{"compound": "Mg2C2O3S3", "space_group": "C2", "method": "SevenNet-l3i5 (machine-learned potential)", "E_f [eV per atom]": -1.06}
{"compound": "SrBiO2F", "system": "free-standing 2D crystal", "method": "LAK", "E_f [eV per atom]": -2.52}
{"compound": "In7GaNSb7", "space_group": "#8", "method": "r2SCAN meta-GGA", "E_f [eV per atom]": -0.11}
{"compound": "AlGaZnO4", "space_group": "#74", "method": "DFT-LDA", "remark": "doubtful: it includes the strain energy of another functional's geometry", "E_f [eV per atom]": -2.54}
{"compound": "TaSi5C6", "space_group": "#156", "method": "PET-MAD-S 1.6 (machine-learned potential)", "E_f [eV per atom]": -0.23}
{"compound": "NaGdTi2O6", "space_group": "#31", "method": "PBE+U", "E_f [eV per atom]": -3.42}
{"compound": "ZrNiCu", "space_group": "#189", "method": "GGA-PBE", "E_f [eV per atom]": -0.33}
{"compound": "Au9Ag2CuIn3", "space_group": "#156", "method": "r2SCAN meta-GGA", "remark": "doubtful: it includes the strain energy of another functional's geometry", "E_f [eV per atom]": -0.05}
{"compound": "AgNaBeF4", "space_group": "#173", "method": "SevenNet-0 (machine-learned potential)", "E_f [eV per atom]": -2.41}
{"compound": "BaSrTi2O6", "space_group": "#38", "method": "GGA-PBEsol", "E_f [eV per atom]": -3.27}
{"compound": "CuCo2Ni", "space_group": "P-6m2", "method": "r2SCAN meta-GGA", "remark": "doubtful: it includes the strain energy of another functional's geometry", "E_f [eV per atom]": 0.07}
{"compound": "ZrWSb2O2", "space_group": "#8", "method": "GGA-PBE", "E_f [eV per atom]": -1.00}
{"compound": "ordered Cd0.5Mg0.5S", "space_group": "#156", "method": "GGA-PBE", "E_f [eV per atom]": -1.02}
{"compound": "Ca4EuNi5", "space_group": "#11", "method": "PBE+U", "E_f [eV per atom]": -0.13}
{"compound": "TiAl3", "space_group": "Pmm2", "method": "GGA-PBEsol", "E_f [eV per atom]": -0.25, "measured": "TiAl3 (I4/mmm): formation enthalpy = -34 kcal/mol"}
{"compound": "FeVO4", "space_group": "#65", "method": "GGA-PBEsol", "E_f [eV per atom]": -1.92, "measured": "FeVO4 (P-1): formation enthalpy = -277.72 kcal/mol, or -2.0072 eV/atom (298 K)"}
{"compound": "GaAl5N5As", "space_group": "#156", "method": "rVV10", "E_f [eV per atom]": -1.04}
{"compound": "ScAlO3", "space_group": "#221", "method": "DFT-LDA", "E_f [eV per atom]": -3.31}
{"compound": "ordered Si1.5Ge0.5C", "space_group": "#44", "method": "r2SCAN+rVV10", "remark": "doubtful: it includes the strain energy of another functional's geometry", "E_f [eV per atom]": 0.08}
{"compound": "In5Al2PAs6", "space_group": "#44", "method": "GGA-PBEsol", "E_f [eV per atom]": -0.25}
{"compound": "Pt2Cu", "space_group": "#140", "method": "PET-OMat-S (machine-learned potential)", "E_f [eV per atom]": 0.08}
{"compound": "Ca2AuGaO4", "space_group": "#123", "method": "MACE-MPA-0 (machine-learned potential)", "E_f [eV per atom]": -1.83}
{"compound": "In5AlP3As3", "space_group": "P3m1", "method": "GGA-PBEsol", "E_f [eV per atom]": -0.23}
{"compound": "Ta3CN2", "space_group": "R32", "method": "r2SCAN meta-GGA", "remark": "doubtful: it includes the strain energy of another functional's geometry", "E_f [eV per atom]": -1.01}